With r2SCAN, we obtain for ScAu₅Zn₆ [Immm, #71] a density of states at the Fermi energy including spin-orbit interaction of 0.28 per eV per atom.
With r2SCAN, we obtain for Nb₂Fe₃Cu [P6₃/mmc, #194] a shortest Fe–Fe bond length of 2.37 Å, a shortest Fe–Cu distance of 2.46 Å and a shortest Nb–Cu distance of 2.82 Å.
Calculations on YAgZn₂ [Cmcm, #63] with r2SCAN yield a color coordinate L* of 78, an a* of 1, a CIE b* of 4 and a C* (CIELAB color) of 4.
Calculations on CaLaInSn [Pmmm, #47] with r2SCAN yield a reflectivity at 450 nm of 49 %, a reflectivity at 550 nm of 55 %, a reflectivity at 633 nm of 56 % and a reflectivity at 650 nm of 56 %.
Calculations on CsCoRuCl₆ [C2, #5] with r²SCAN+U+rVV10 shifted to the HSE06 gap yield a principal refractive index at 589 nm (axis inclined 13° to c) of 1.83, an index of refraction at 13° to the a-axis for a wavelength of 589 nm of 1.91 and a refractive index for 589 nm light polarised parallel to the b-axis of 1.95.
Calculations on Ca2Rh5AlB2 [P4/mbm] with r2SCAN yield a formation energy from the elements of -0.72 eV atom⁻¹.
With r²SCAN+rVV10 shifted to the HSE06 gap, we obtain for Cs₂Rb₂OCl₂ [I4/mmm, #139] a RI at 589 nm (polarization ⊥ c) of 1.63 and a refractive index n_c at 589 nm of 1.75.
With r2SCAN, we obtain for LaCuSi2 [Cmcm] a color coordinate L* of 77, an a* of 2, a CIE b* of -1 and a C* (CIELAB color) of 2.
With r2SCAN, we obtain for LaRh5Ge2 [Immm] a number of electrons in occupied 5d states per La atom of 2.0, an E_F-referenced center of mass of the occupied La 5d partial DOS of -2.58 eV, a number of electrons in occupied 4f states per La atom of 0.2, an E_F-referenced center of mass of the occupied La 4f partial DOS of -1.62 eV, a number of electrons in occupied 4d states per Rh atom of 8.3 and an E_F-referenced center of mass of the occupied Rh 4d partial DOS of -2.39 eV.
Calculations on C₁₀H₁₁Cl₄GaN₂ [Cmc2₁, #36] with r²SCAN+rVV10 yield a number of electrons in occupied 4p states per Ga atom of 0.9, an occupied Ga 4p band center relative to the valence band maximum of -2.74 eV, a number of electrons in occupied 2p states per C atom of 2.9, an occupied C 2p band center relative to the valence band maximum of -4.36 eV, a number of electrons in occupied 3p states per Cl atom of 5.5 and an occupied Cl 3p band center relative to the valence band maximum of -1.55 eV.
Calculations on Y6RuBr10 [P-1] with r²SCAN+rVV10 yield a cell volume per atom of 30.7 Å³/atom.
With r2SCAN, we obtain for Zr₅Ga₆ [Cmmm, #65] a g(E_F) of 0.51 per eV per atom.
Calculations on Sc4MgAgAl2 [R-3m] with r2SCAN yield an average volume of scandium atoms by Bader partitioning of 13.3 Å3, an average volume of magnesium atoms by Bader partitioning of 8.8 Å3, an average volume of silver atoms by Bader partitioning of 28.1 Å3 and an average volume of aluminum atoms by Bader partitioning of 36.4 Å3.
With r2SCAN, we obtain for RuP₃O₉ [C2/c, #15] a largest spin magnetic moment in an atom-centered sphere of 0.62 Bohr magnetons and an energy change from the most favourable altermagnetic order to the most favourable competing order of -1.3 meV per magnetic atom.
With r²SCAN+U, we obtain for Na2V3O5(PO4)2 [Pccn] a cell volume per atom of 12.7 Å³/atom.
With r2SCAN, we obtain for Mg3AgAu2 [P-3m1] a real relative permittivity (n² − k²) at 633 nm of -27 and an imaginary part of the relative permittivity at 633 nm of 19.